Simulation summary

HSE06+D3(BJ) predicts that InGaSSe in P3m1 (-1.5% biaxial strain in the (0001) plane) has a calculated lowest direct bandgap of 1.766 eV. r²SCANh predicts that Ge2Si in P-3m1 (+0.75% biaxial strain in the (0001) plane) has a calculated lowest direct bandgap of 1.104 eV. r2SCAN meta-GGA gives cadmium monoxide in P4₂/mnm, #136 a calculated lowest direct bandgap of 0.160 eV. Experiment gives CdO (rocksalt, Fm-3m) a smallest direct gap of 2.35 eV (direct optical gap). HSE06 hybrid DFT predicts that SnSSe in I4₁md, #109 has a calculated lowest direct bandgap of 1.507 eV. HISS predicts that Pb2SnSe2Te in P-3m1 (+4.5% biaxial strain in the (10-10) plane, other dimensions held) has a calculated lowest direct bandgap of 0.895 eV, a strain energy Es of 40.62 meV per atom and a mean in-plane stress σ∥ (positive = tensile) of 4.338 GPa. HSE06 hybrid DFT predicts that SrMgNI in P3̄m1, #164 has a calculated lowest direct bandgap of 2.060 eV. HSE06 hybrid DFT gives CaS in P63/mmc (+1% uniaxial strain along [11-20], other dimensions held) a calculated lowest direct bandgap of 3.962 eV. When unstrained CaS (phase not stated) is measured, the smallest direct gap is 5.34 eV (2 K, at X). HSE06 hybrid DFT gives ordered Cd₀.₂Zn₀.₈Se₀.₈Te₀.₂ in R3m, #160 (ε_biax = -0.8% in the (112̄0) plane) a calculated lowest direct bandgap of 0.675 eV, a strain energy Es of 1.077 meV per atom and a mean in-plane stress σ∥ (positive = tensile) of -0.852 GPa.